PBEsol run on ordered Ga₂Te₂.₅Se₀.₅ in No. 1 (remark: doubtful) finished: electron effective mass = 0.21 m0
PET-OMat-S+D3(BJ) (machine-learned potential) run on AsTe₂ in No. 4, neutral v(Te) (site 1 of 4), 36-atom supercell, As-rich conditions (remark: doubtful: it relaxed to a cell whose proportions differ from the given one's by over 8%) finished: formation energy = 1.3 eV
PBEsol run on MoW₃Nb(010) in No. 42, 9.0-Å-thick slab finished: work function = 4.8 eV
MN12-SX run on Cd₂BeSeTe₂ in No. 44, neutral Cd(Te) (next to 4 Cd), 30-atom supercell finished: calculated widest DOS gap near the Fermi level EF = 1.750 eV, calculated gap between the highest occupied and lowest unoccupied levels = 1.750 eV
HSE06 run on Ag₂Pt₇ in No. 162, Pd(Pt) (next to 6 Ag and 6 Pt), site fraction 1/21 finished: D(E) averaged from about 0.4 eV below to about 0.4 eV above EF = 0.727 states/eV per atom
r²SCAN+D3(BJ) run on SbVO4 in I41md, neutral Sb vacancy, 24-atom cell finished: total magnetization of the cell = 3 μ_B, largest single-site spin moment (m_max) = 1.242 μ_B
LDA run on NbTi(110) in No. 221, 9.1-Å-thick slab finished: D(E) averaged from about 0.2 eV below to about 0.2 eV above EF = 1.645 states/eV per atom
PBEsol run on Ge₅SiC in No. 44, In(Ge) (site 7 of 10), 10% In doping (remark: doubtful) finished: D(E) averaged from about 0.4 eV below to about 0.4 eV above EF = 0.178 states/eV per atom